According to HSE06-D3(BJ)//r2SCAN+rVV10, the etch reaction ZnF2(s) + en(g) → ZnF2(en)(g) (en = ethylenediamine) of ZnF<sub>2</sub> bulk [P42/mnm] (remark: only r2SCAN+rVV10 has a lab check's verdict) has a ΔE<sub>rxn</sub> per atom removed (overall reaction) of 0.98 eV.

At the RPBE//r2SCAN+rVV10 level, the reaction Sn* + 4 F* + 2 PEt3(g) → Sn vacancy + SnF4(PEt3)2(g) at a top Sn atom (originally bonded to 5 O and 1 F) on fluorinated rutile SnO<sub>2</sub> (110) facet with 9.3 × 10¹⁴ F atoms/cm² (1.29 nm² supercell) (remark: not checked against measurements; sensitive to the slab's thickness) shows a ΔE<sub>rxn</sub> per atom removed (overall reaction) of 0.97 eV.